Simulation summary

When a Zn atom (bonded to 4 O; 3.88 Å from the defect) at an O vacancy (charge 0; the missing O was bonded to 1 Ga and 2 Zn; nearest metals Ga at 1.5 Å, Zn at 1.5 Å, Zn at 2.1 Å, Ga at 3.2 Å and Zn at 3.4 Å) in amorphous Ga-Zn-O with Ga:Zn = 1:2 is calculated with LAK on r2SCAN geometries (remark: such values missed their lab check; a learned potential made the glass), the ⁶⁷Zn quadrupole coupling constant (C_Q) is 20.9 MHz.

When the cleavage of the In–O bond by HBr in water for the In(OH)2(H2O)-OIn(OH)2(H2O) cluster model of In2O3 (3 further explicit waters, etchant at 1 mol/L, its parts already together, a path on which the metal first binds the new group) is calculated with LC-ωPBE-D3(BJ)/SMD//B3LYP-D4 (remark: this method missed its lab check; includes the metal's uptake of water; the metal may hold too few waters; forms with a further bridge, which can be much lower, were left out), the complexation free energy at 25 °C (reactant complex minus separated reactants) is -98.7 kJ mol⁻¹.

When gaseous AlBr3(C2H4) (name: tribromo(ethylene)aluminium) is calculated with binary-encounter-Bethe (BEB) theory on G0W0 levels//ωB97X-D3(BJ) (remark: not checked against measurements), the total electron-impact ionization cross section at 100 eV is 19.5 Å², the total electron-impact ionization cross section at 200 eV is 14.6 Å², the total electron-impact ionization cross section at 500 eV is 8.18 Å² and the total electron-impact ionization cross section at 1000 eV is 4.86 Å².

We ran r2SCAN+rVV10 on the etch step (*Si)3SiCl + H2O(g) → (*Si)2SiCl(OH) + *SiH (H2O breaking the Si-Si back bond) on Si(111):Cl (1 Cl per top Si) (1.15 nm² cell) (remark: its k-points omit Γ, so the gap may be too wide) and found that its slab HOMO energy vs. vacuum before the reaction step is -6.03 eV and its E_LUMO − E_vac of the slab before reaction is -4.71 eV.

When Mg on B's site next to Mg on B's site in BN (space group F-43m) (charge 0, spin 1, about C2v symmetry, nucleus: B with 4 N at 1.47 to 1.59 Å, 1.47 Å from the atom with the most spin, mean of 2 alike) is calculated with PBEsol on HSE06 geometries (remark: probably depends on the cell's size; a mean over unlike nuclei or directions), the isotropic ¹¹B hyperfine coupling constant is -5.56 MHz, the ¹¹B anisotropic hyperfine constant b (A∥ = a + 2b) is 0.86 MHz and the site spin magnetisation (Voronoi-cell integration) is 0.002 electrons.

We ran r²SCAN on the (C_O–Ta_Hf) defect complex in orthorhombic HfO2 (space group No. 29) (in its lowest form at each charge) (remark: not checked against measurements) and found that its relaxation volume ΔV_rel of the -1 charge state, Fermi energy at the valence band edge is 3.3 Å3, its ΔV_rel (q = -1, E_F = E_C) is 1.5 Å3, its dE_f/dε_∥ ((001) biaxial strain, tension positive, charge state -1, E_F = E_VBM) is -40 meV/% and its ∂E_form/∂ε for [100] uniaxial loading with free lateral relaxation, tensile strain positive, charge -1, Fermi energy at the VBM is -1 meV/%.

We ran PBEsol on rescaled r2SCAN geometries on a freestanding 0.21 nm thick membrane with (110) surface orientation, made of cubic Al2Pt (space group No. 225) (1 atomic layer, 300 K, current along [001]) (remark: not checked against measurements) and found that its ballistic conductance per width G/W at -0.2 eV relative to the Fermi level is 2.07 G₀/nm, its ballistic conductance per width G/W at -0.1 eV relative to the Fermi level is 2.39 G₀/nm, its ballistic conductance per width G/W at +0.1 eV relative to the Fermi level is 2.92 G₀/nm and its ballistic conductance per width G/W at +0.2 eV relative to the Fermi level is 3.08 G₀/nm.

We ran PBEsol on r2SCAN geometries on an extra tungsten atom in amorphous SiOₓ where x = 1.5 (mean over cells' lowest sites) (remark: not checked against measurements; the glass is a bond-switching model) and found that its E(+/0) - E_VBM is 0.05 eV.

We ran rev-vdW-DF2 on r2SCAN+rVV10 geometries on the reaction Si-O + NH3 → Si-NH2 + H-O of one molecule with one Si-O bond in SiO2 in a low-density amorphous state (lowest found in a search over such bonds) (remark: barely checked against measurements; the glass is a bond-switching model; probably about 0.2 eV too low, to judge by coupled cluster on molecules) and found that its TS energy (relative to the isolated molecule and bare glass) is 0.58 eV.

We ran PBE0-D3(BJ)/SMD//B3LYP-D4 on the aqueous cleavage of the Si-O bond of SiF3-OSi(OH)3 (a cluster model of SiO2) by F⁻ (4 further explicit waters, etchant at 1 mol/L, associative path) (remark: this method missed its lab check; in ωB97M-V/SMD it lies below a neighboring minimum, so is no barrier from that side) and found that its ΔG(separated reactants → TS3) at 25 °C with 2 H transfers in TS3 is -4.9 kJ mol⁻¹ and its G_rel of the 4th TS (H transfer, 25 °C, zero at separated reactants) is -9.4 kJ mol⁻¹.

We ran PBEsol on r2SCAN geometries on one impact of a neutral 50 eV Ar atom on single WSe2 sheet (incident along the normal, on a line that passes 1.12 Å from Se at the top and 1.16 Å from W 1.7 Å below the top, slab at 0 K) (remark: not checked against measurements; a longer run might end differently; one trajectory, not a mean) and found that its post-impact energy of the relaxed slab and all species leaving it, kinetic energy excluded, with respect to the original slab and the isolated projectile is 16.02 eV.

We ran RPBE//rev-vdW-DF2 on dissociation of adsorbed H2 into 2 adsorbed H on Ru(10-15) precovered with 1.8 2,4-dimethylpentadienyl per nm² (1.69 nm² cell, dmpd: 2,4-dimethylpentadienyl) and found that its activation energy of the reverse reaction from the separately adsorbed products is 0.85 eV.

We ran r2SCAN ΔSCF on the (O_P–Sn_In) defect complex in InP (charge 0, atom: Sn with 3 P at 2.61 Å and 1 O at 3.09 Å, part of the defect) (remark: such values missed their lab check, which had only other elements; one k-point can split like atoms by about 0.3 eV) and found that its Sn 3d core-level shift with respect to Sn_In in the +1 charge state is -1.24 eV, its initial-state component of the Sn 3d XPS chemical shift, referenced to tin substituting for indium in the +1 charge state is -1.23 eV and its final-state screening term in ΔE_B(Sn 3d) relative to Sn_In(q = +1) is -0.01 eV.

We ran r2SCAN molecular dynamics on one impact of a neutral 35 eV Ar atom on Mo(110) without adsorbates (incident along the normal, aimed at a point 0.1 Å from the middle of the widest gap between the top atoms, on a line that passes 1.56 Å from Mo at the top and 1.72 Å from Mo at the top, slab at 0 K, depths below the host's highest atom, negative above it) (remark: one trajectory, not a mean) and found that its E_kin,proj(t = 1 fs) is 35.03 eV, its E_kin,proj(t = 6 fs) is 34.98 eV, its E_kin,proj(t = 11 fs) is 34.59 eV, its E_kin,proj(t = 16.1 fs) is 33.40 eV, its E_kin,proj(t = 21.3 fs) is 29.50 eV and its E_kin,proj(t = 27.1 fs) is 19.20 eV.

We ran binary-encounter-Bethe (BEB) theory on Hartree-Fock orbitals with an ωB97M-V threshold on gaseous PdF(acac) (name: (acetylacetonato)fluoropalladium) (remark: not checked against measurements) and found that its total electron-impact ionization cross section at 70 eV is 18.0 Å², its total electron-impact ionization cross section at 100 eV is 18.4 Å², its total electron-impact ionization cross section at 200 eV is 15.7 Å², its total electron-impact ionization cross section at 500 eV is 9.78 Å² and its total electron-impact ionization cross section at 1000 eV is 6.08 Å².

When the band of the in-plane vibration of H bonded to three Rh (the higher in wavenumber of 2 such; one mode per cell) at the reacting site before the step Et* + H* → C2H6 (earlier: C2H6 dissociates at a bond to H) on uncovered (111) face of rhodium (1.0 nm² cell) is calculated with GGA-PBEsol (remark: such values missed their lab check in r2SCAN+rVV10), the vibrational frequency in the harmonic approximation is 869 cm-1.